| Compound | Symmetry | System | Theory | Mean lateral strain ε_lat [%] |
|---|---|---|---|---|
| Sr3Ru2O7 | I4/mmm | -1.5% uniaxial strain along [110] | DFT (PBE) | 0.463 |